DFT results

According to harmonic transition-state theory on RPBE//rev-vdW-DF2, the ALD surface step N₂H₄* + Cl* → NH₂NH* + HCl* on Mo(110) with 8.9 nm⁻² of preadsorbed Cl (1.12 nm² of surface per periodic cell) (remark: the layer rearranges into a higher form than its reference, and a lower one may exist; the barrier may be too high, as the path starts above the reactants' lowest state) has a log10 of the forward reaction rate per site in s⁻¹ at unit coverages and 200 °C of 12.4, a log10 of the forward reaction rate per site in s⁻¹ at unit coverages and 300 °C of 12.7, a log10 of the forward reaction rate per site in s⁻¹ at unit coverages and 400 °C of 13.0 and a log10 kb (s⁻¹ per site, unit coverages) at 300 °C of 5.1.
At the harmonic transition-state theory on RPBE//rev-vdW-DF2 level, RhI₂* → RhI* + I* on Al/Rh-terminated RhAl(110) shows a lg(k_fwd/s⁻¹) at 200 °C of 6.8, a lg(k_fwd/s⁻¹) at 300 °C of 7.8, a lg(k_fwd/s⁻¹) at 400 °C of 8.5 and a log10 kb (s⁻¹ per site, unit coverages) at 300 °C of 9.3.